DFT results

BaZn2Sb2 (P-3m1), (10-11) surface, 10.5 Å film; r²SCAN; electron affinity χ: 3.22 eV
SnGe6STe6 (Cm), neutral Ge-site vacancy (VGe) (site 3 of 6), vs. pure elements, 42 atoms/cell; HSE (remark: doubtful: it includes the strain energy of another functional's geometry); E_form: 0.70 eV
tetragonal scheelite bismuth vanadate(1 0 1) surface (I41/a), 9.3 Å thin film; HISS; electron affinity χ: 3.00 eV
Sc4SnSe2S (Imma); HISS; atomic volume: 20.8 Å3/atom
In2Al5P3Sb4 (R3m); GGA-PBEsol; ΔHf: -0.17 eV atom⁻¹
Si2CGe (Pmc21), neutral C vacancy (site 2 of 2), 32-atom cell, from the pure elements; GGA-PBEsol; E_form: 0.10 eV
sulphotsumoite (Bi3Te2S), Au substitutional on Bi (AuBi) (next to 3 S), on 1 of 18 sublattice sites; GGA-PBEsol (remark: doubtful: it includes the strain energy of another functional's geometry); energy of substitution: 1.64 eV
LaYAgAl(1 1 0) surface (P4mm), 10.1 Å thin film; r²SCAN; specific surface energy: 1.00 J m-2
Zr12Ir2TeSe3 (P-6); GGA-PBEsol; atomic volume: 19.9 Å3/atom
CuTa2O6 (copper(II) tantalate) (P-1), (0 0 1) face, 5.9 Å thin film; rMS-RPBEl (remark: not the ground state; doubtful: it includes the strain energy of another functional's geometry); specific surface energy: 0.87 J m-2
CsRb2Cr3Se6 (Cm); HSE; polycrystalline transverse sound velocity: 2.364 km/s; Debye temperature derived from elastic moduli: 265.5 K
Rh3Cu(11-20) surface (R-3m), 5.3 Å thin film; HSE; mean density of states in a window of roughly ±0.2 eV centred on EF: 0.900 states/eV per atom
B2 ScCo(1 1 0) surface, 13.0 Å thin film; TASK; maximum site-projected spin moment: 1.604 μB
Pd6Ge2S (P-62m), Mn substitutional on Pd (MnPd) (4-fold site), Mn doping level: 5.56%; GGA-PBEsol; a-axis lattice constant: 6.747 Å; lattice parameter c: 3.247 Å; average distance from the dopant site to its 4 nearest neighbors: 2.304 Å; relative variation of the volume per atom: -0.515 %
In2Cu2Sn (C2/c); GGA-PBEsol; lowest optical-branch frequency at the BZ center (negative for an imaginary mode): 34.86 cm⁻¹
HfAuN (Pmmn); HSE; mean density of states in a window of roughly ±0.2 eV centred on EF: 0.113 states/eV per atom